First-principles data

AlB2-type ytterbium disilicide by r2SCAN → mean Bader basin volume V_Bader of Yb 15.4 Å^3, mean Bader basin volume V_Bader of Si 19.7 Å^3
YPt4Au8 [I4/mmm] by r2SCAN → mean Bader basin volume V_Bader of Y 15.3 Å^3, mean Bader basin volume V_Bader of Pt 17.2 Å^3, mean Bader basin volume V_Bader of Au 19.4 Å^3
GaAl2Te3 [C2/m] by r²SCAN+rVV10 → mean Bader basin volume V_Bader of Ga 22.7 Å^3, mean Bader basin volume V_Bader of Al 10.4 Å^3, mean Bader basin volume V_Bader of Te 46.8 Å^3
ZrTi3Zn4 [P4/mmm] by r2SCAN → mean Bader basin volume V_Bader of Zr 16.0 Å^3, mean Bader basin volume V_Bader of Ti 12.4 Å^3, mean Bader basin volume V_Bader of Zn 18.8 Å^3
Ba4InIr3O12 [C2/m] by r2SCAN → mean Bader basin volume V_Bader of Ba 22.4 Å^3, mean Bader basin volume V_Bader of In 10.8 Å^3, mean Bader basin volume V_Bader of Ir 11.5 Å^3, mean Bader basin volume V_Bader of O 12.6 Å^3
Y2Pt4In3Si [P-4m2] by r2SCAN → mean Bader basin volume V_Bader of Y 16.6 Å^3, mean Bader basin volume V_Bader of Pt 25.2 Å^3, mean Bader basin volume V_Bader of In 18.4 Å^3, mean Bader basin volume V_Bader of Si 16.0 Å^3
Co4Ir3 [P-1] by r2SCAN → mean Bader basin volume V_Bader of Co 10.0 Å^3, mean Bader basin volume V_Bader of Ir 16.3 Å^3
PdPt3In [Pnma] by r2SCAN → mean Bader basin volume V_Bader of Pd 14.8 Å^3, mean Bader basin volume V_Bader of Pt 17.3 Å^3, mean Bader basin volume V_Bader of In 12.9 Å^3
HfNiAl2 [Cmcm] by r2SCAN → mean Bader basin volume V_Bader of Hf 15.3 Å^3, mean Bader basin volume V_Bader of Ni 24.4 Å^3, mean Bader basin volume V_Bader of Al 10.8 Å^3
Hf3FeZn2 [Cmmm] by r2SCAN → mean Bader basin volume V_Bader of Hf 15.7 Å^3, mean Bader basin volume V_Bader of Fe 18.6 Å^3, mean Bader basin volume V_Bader of Zn 18.7 Å^3
Li6MgH8 [Fm-3m] by r2SCAN → mean Bader basin volume V_Bader of Li 3.5 Å^3, mean Bader basin volume V_Bader of Mg 5.3 Å^3, mean Bader basin volume V_Bader of H 13.6 Å^3
OsGa2 [Fddd] by r2SCAN → mean Bader basin volume V_Bader of Os 19.0 Å^3, mean Bader basin volume V_Bader of Ga 11.7 Å^3